First-principles data

## Li4GeO4 [Cmcm]
DFT (PBEsol) results
ΔHf: -2.0 eV/atom

## Cu2Se3S [Pm]
PET-OMAD-S (machine-learned potential) results
volume: 18 Å³ per atom

## Ni3Sn2Sb2 [C2/m], (110) surface, 11.3 Å film
vdW-DF-cx results
mean density of states in a window of roughly ±0.2 eV centred on EF: 0.361 states/eV per atom

## NaCuZn2H6 [Fm-3m]
PET-OMat-S (machine-learned potential) results
remark: doubtful: the cell and its end members may not have kept one structure
formation energy referenced to the Pm-3m phases of NaZnH3 and CuZnH3: -0.340 meV/atom